GGA-PBEsol run on AlCdInO4 in R3m, +1.5% (0001) biaxial strain finished: ε⊥ (normal to the (0001) plane) = -1.317 %
PBE+D3(BJ) run on Ga2In2Se3Te in P3m1, -1.5% (0001) biaxial strain finished: ε⊥ (normal to the (0001) plane) = 1.053 %
GGA-PBEsol run on GaBP2 in P3m1, +1% biaxial strain in the (0001) plane finished: ε⊥ (normal to the (0001) plane) = -0.259 %
GGA-PBE run on InMn2Ni4Sb in R-3m, +1% (0001) biaxial strain finished: ε⊥ (normal to the (0001) plane) = -0.655 %